Simulation summary

NaLi3ZrSe4 (space group P-43m) / DFT (PBEsol) / incompressibility: 20 GPa
MnRhTe (space group F-43m) / MACE-MPA-0 (machine-learned potential) / incompressibility: 120 GPa
KRhTe2 (space group P-3m1) / rev-vdW-DF2 / incompressibility: 43 GPa
ScZr2ZnN (space group P4/mmm) / DFT-LDA / incompressibility: 149 GPa